First-principles data

crystal, space group, system, functional, remark, result
tantalum mononitride, P-62m, "vacancy-assisted Sc migration, occupying the Ta lattice site, associated with a missing Ta atom", RPBE on r²SCAN geometries, not checked against measurements; may not be converged with the cell's size, solute-vacancy binding energy (positive if they attract) -0.32 eV
monoclinic hafnia, P21/c, "Te_{O} center, charge +1, spin 1/2, on the O site with 3 Hf at a mean 2.08 Å, about C1 symmetry, nucleus: Te with 2 O at 2.43 to 2.63 Å and 4 Hf at 2.58 to 2.93 Å, part of the defect and with the most spin", DD-PBE0 on HSE06 geometries, this charge is never the stable one, net spin on the atom (in its Voronoi cell) 0.464 electrons
anatase TiO2 with 2 In for Ti and 1 O vacancy in 24 formula units, -, "lowest arrangement found, stress-free", HSE06 on r²SCAN+rVV10 geometries, the same calculation in r2SCAN+rVV10 missed its lab check; the rutile cell can't hold a distortion that may lower it; these methods wrongly put other TiO2 phases below rutile, energy relative to the rutile phase -72.5 meV per formula unit
rocksalt yttrium monosulfide, Fm-3m, -, r²SCAN + Boltzmann transport, this method missed its lab check, phonon-limited resistivity at 295 K 23.6 μΩ cm; phonon-limited resistivity at 373 K 30.2 μΩ cm
ZrSSe (S-Zr-Se from the bottom) on SnS2 at an upper-layer sliding of 5/12 of the long cell diagonal from AbC CaB stacking, -, "sites lettered from the bottom, anions upper-case, strained to a shared lattice, AbC AbC at 1/3", r²SCAN+rVV10, not checked against measurements, energy relative to AbC AbC stacking 10.56 meV per unit cell; interlayer spacing between the facing atomic planes 3.080 Å; electrostatic potential step (vacuum above minus below) -32.9 mV
gaseous HfMeCl2, -, name: dichloro(methyl)hafnium, binary-encounter-Bethe (BEB) theory on G0W0 levels//ωB97X-D3(BJ), not checked against measurements, total electron-impact ionization cross section at 50 eV 14.5 Å²; total electron-impact ionization cross section at 70 eV 15.0 Å²; total electron-impact ionization cross section at 100 eV 14.3 Å²; total electron-impact ionization cross section at 200 eV 11.0 Å²; total electron-impact ionization cross section at 500 eV 6.27 Å²; total electron-impact ionization cross section at 1000 eV 3.76 Å²
cubic aluminum arsenide, -, "Ge_{As} center, q = +1, 2 unpaired spins, without phonon-carrier scattering", r²SCAN + T-matrix and Boltzmann transport, "this method missed its lab check on dopants that give free carriers; the defect's scattering is probably a little low; leaves out scattering by the defect's spin or reorientation; rough, as its electronic state depends on the k-points; sensitive to a small gap between the defect's levels", threshold defect concentration (lowering the lattice thermal conductivity at 300 K by 10%) 3e+18 cm⁻³; threshold defect concentration (lowering the lattice thermal conductivity at 300 K by 50%) 3.9e+19 cm⁻³
CdMg3Te4, P-43m, "As_{Cd} center, alloy with ordered site occupancies", hybrid DFT (HSE06), -, emission width at 300 K (hole capture at charge 0) 0.52 eV
"substrate-free Hf0.5Zr0.5O2 film with a thickness of 8 cation layers, cut parallel to the (011) plane of the polar Pca21 crystal", -, "polar axis c, Hf and Zr in alternate planes, with 1 × (O replaced by N on the positive face and H⁺ added on the negative face) per 37 Å² cell", one-shot HSE06 on r²SCAN+rVV10 orbitals and geometries, not checked against measurements; the bare film is only metastable; sensitive to the arrangement of H, "change in ionisation energy from the bare film (from the bulk band edge, mean of both faces) 0.00 eV"
"near-interface Ga dangling bond (three N neighbours) with an extra H, HfO2 on GaN(0001)", -, "distance from interface 1 0.7 Å, within GaN, (0001) Ga-face in contact with HfO2", DFT (r2SCAN), one site in one model; shallow levels aren't counted; a lower structure may be missing; a form with H as a separate proton is probably lower, stable charge across the gap of GaN 0.00 e
wurtzite GaN, P63mc, "As on N's site next to interstitial H, charge 0, spin 1/2, about Cs symmetry, nucleus: N with 4 Ga at 1.90 to 1.96 Å, 1.96 Å from the atom with the most spin, mean of 2 alike", r²SCAN on HSE06 geometries, this charge is never the stable one; in a test radical the isotropic part was over 25% off the all-electron value, isotropic ¹⁴N hyperfine coupling a 31.0 MHz; axial ¹⁴N hyperfine coupling b (A∥ = a + 2b) 3.09 MHz
AlGa3P4, P-43m, "Re_{Ga} center, ordered alloy, under the most favorable growth conditions for the defect, Δμ_Re = -0.13 eV and Δμ_Ga = -0.39 eV relative to the elemental phases", r²SCAN with HSE06 band edges, the defect may not keep this charge in a larger cell; not checked against measurements, formation energy with Fermi level at valence band top (charge +3) 2.44 eV